Computed values

We ran PBEsol on a neutral Ta-on-Sc antisite in C2ScTa (space group P63/mmc, No. 194) (pure-element reservoirs, 32-atom supercell) and found that its formation enthalpy is -0.5 eV.
We ran PBE on the neutral Sn vacancy in Cu2ZnSnS4 (copper zinc tin sulphide) (space group I-4, No. 82) (pure-element reservoirs, 32-atom supercell) (remark: doubtful: it includes the strain energy of another functional's geometry) and found that its formation enthalpy is 2.3 eV.